Computed values

RbBSe3 in P2_1/c, No. 14, I_{Se} defect, 4e site (0.04, 0.69, 0.86) by r²SCAN+rVV10 with HSE06 band edges → charge-state transition level (0/−) referenced to the VBM 1.37 eV, charge-state transition level (0/−) under the CBM 1.13 eV
MgPd2PtO6 in Cmmm, Pt vacancy by DFT-HSE06 → charge-state transition level (0/−) referenced to the VBM 0.01 eV, charge-state transition level (0/−) under the CBM 0.48 eV, charge-state transition level (−/2−) referenced to the VBM 0.04 eV, charge-state transition level (−/2−) under the CBM 0.44 eV
LaAs2P3 in P2_1/m, No. 11, H_{i} defect by DFT-HSE06 → charge-state transition level (+/0) referenced to the VBM 0.07 eV, charge-state transition level (+/0) under the CBM 0.02 eV
ordered AgIn0.5Ga0.5O2 in P-3m1, No. 164, V_{O} defect, crystallographic site 2d, x/a = 1/3, y/b = 2/3, z/c = 0.42 by r²SCAN with HSE06 band edges (remark: further charges may be stable) → charge-state transition level (+/0) referenced to the VBM 1.27 eV, charge-state transition level (+/0) under the CBM 0.48 eV